DFT results

When tetragonal Fe4Pt5Cu (space group P4/mmm, tetragonal) is calculated with DFT (r2SCAN), the interband imaginary permittivity ε″ at 0.5 eV is 31, the interband imaginary permittivity ε″ at 0.75 eV is 23, the interband imaginary permittivity ε″ at 1 eV is 19, the interband imaginary permittivity ε″ at 1.25 eV is 22, the interband imaginary permittivity ε″ at 1.5 eV is 26 and the interband imaginary permittivity ε″ at 2 eV is 27. When monoclinic Y2VO5 (space group C2/c, monoclinic) is calculated with r2SCAN+U, the G-modulus is 49.9 GPa, the Young's modulus E is 127 GPa, the Poisson's ratio is 0.28, the ρ_calc is 4.56 g cm⁻³, the K is 93.0 GPa and the universal anisotropy index A^U is 0.88. When orthorhombic CaPtZn2Ga (space group Imm2, orthorhombic) is calculated with DFT (r2SCAN), the stiffness coefficient c11 is 90.8 GPa, the stiffness coefficient c12 is 58.2 GPa, the stiffness coefficient c13 is 86.2 GPa, the stiffness coefficient c22 is 106 GPa, the stiffness coefficient c23 is 77.4 GPa and the stiffness coefficient c33 is 127 GPa. When monoclinic Na2TlIn3I6 (space group C2/m, monoclinic) is calculated with r2SCAN+rVV10, the average Bader charge of Na is 0.87 e, the average Bader charge of Tl is 0.57 e, the average Bader charge of In is 0.64 e and the average Bader charge of I is -0.70 e.